Sr<sub>3</sub>Bi<sub>2</sub>Se<sub>6</sub> (R-3m); vdW-DF-cx; conduction-band effective mass 0.24 mₑ